crystal, system, functional, remark, ΔEf [eV]
ferroelectric orthorhombic HfO2, "neutral Hf monovacancy, 24-atom supercell, Hf-rich conditions", optB88-vdW, doubtful: it includes the strain energy of another functional's geometry, 16.49